Calculated properties

compound  symmetry  case  functional  remark  magnetic moment [μB per atom]
NNi$_{8}$ (111)  Fm$\bar{3}$m  d$_{slab}$ = 8.2 Å  GGA-PBEsol  -  0.30
Ca$_{3}$Ga$_{3}$Ge$_{2}$Mn  P$\bar{6}$2m  -  r²SCAN  -  0.41
BrClCo$_{2}$Te$_{2}$  Pmm2  -  PBEsol+SOC  -  0.00
CaCoO  P4$_{2}$/mmc  -  GGA-PBEsol  -  0.33
IrCo3Ni2  P3m1  (11-20) surface, 7.7 Å film  GGA-PBEsol  -  1.18
Ti$_{2}$V$_{4}$W$_{3}$ (10$\bar{1}$1)  P$\bar{3}$m1  d$_{slab}$ = 10.2 Å  r²SCAN  doubtful  0.47
Hf$_{2}$S$_{4}$Se$_{2}$V  C2/m  2D form, layer number N = 1  HSE06+D3(BJ)  -  0.11
FePt$_{5}$ (110)  P4/mmm  d$_{slab}$ = 7.7 Å  HSE  -  0.79
AuCrTe$_{2}$ (10$\bar{1}$0)  R$\bar{3}$m  d$_{slab}$ = 5.7 Å  HSE  -  0.86
uranium dibismuthide (001)  P4/nmm  d$_{slab}$ = 8.8 Å  HSE  not the ground state  0.86
FrMnBr3  P63/mmc  (10-10) surface, 13.2 Å film  HSE  not the ground state  1.00
W4Mn3Cr5Ge2Si2  Fmm2  -  r²SCAN  -  0.71